{"compound": "Li2CaF4", "space_group": "I4/mmm", "method": "r²SCAN", "volumetric heat capacity at 298 K in the harmonic approximation (r2SCAN) [MJ/(m³·K)]": 3.29}
{"compound": "hexagonal GdF3", "space_group": "No. 176", "method": "derived from harmonic phonons (r2SCAN, with PBEsol's Born charges)", "volumetric heat capacity at 298 K in the harmonic approximation (r2SCAN) [MJ/(m³·K)]": 2.54}
{"compound": "orthorhombic CrCuB", "space_group": "No. 63", "method": "r²SCAN", "volumetric heat capacity at 298 K in the harmonic approximation (r2SCAN) [MJ/(m³·K)]": 3.30}
{"compound": "Li7NiMo2O10", "space_group": "P-1", "method": "derived from harmonic phonons (r2SCAN, with PBEsol+U's Born charges)", "volumetric heat capacity at 298 K in the harmonic approximation (r2SCAN) [MJ/(m³·K)]": 3.52}
{"compound": "trigonal Li4Ti11B6O12", "space_group": "No. 150", "method": "r²SCAN", "volumetric heat capacity at 298 K in the harmonic approximation (r2SCAN) [MJ/(m³·K)]": 3.28}
{"compound": "orthorhombic CuF2", "space_group": "No. 61", "method": "derived from harmonic phonons (r2SCAN, with PBEsol's Born charges)", "volumetric heat capacity at 298 K in the harmonic approximation (r2SCAN) [MJ/(m³·K)]": 3.19}
{"compound": "orthorhombic CoMnO4", "space_group": "No. 65", "method": "r²SCAN", "volumetric heat capacity at 298 K in the harmonic approximation (r2SCAN) [MJ/(m³·K)]": 3.17}
{"compound": "ZnBe2N2", "space_group": "P-3m1", "method": "r²SCAN", "volumetric heat capacity at 298 K in the harmonic approximation (r2SCAN) [MJ/(m³·K)]": 3.37}
{"compound": "LiZnPO4", "space_group": "Pnma", "method": "r²SCAN", "volumetric heat capacity at 298 K in the harmonic approximation (r2SCAN) [MJ/(m³·K)]": 2.82}
{"compound": "orthorhombic MgPuO4", "space_group": "No. 65", "method": "derived from harmonic phonons (r2SCAN, with PBE+U's Born charges)", "volumetric heat capacity at 298 K in the harmonic approximation (r2SCAN) [MJ/(m³·K)]": 2.66}
{"compound": "Ca2(HF)2(AsF6)(HF2)2F", "space_group": "P4322", "method": "r²SCAN", "volumetric heat capacity at 298 K in the harmonic approximation (r2SCAN) [MJ/(m³·K)]": 2.54}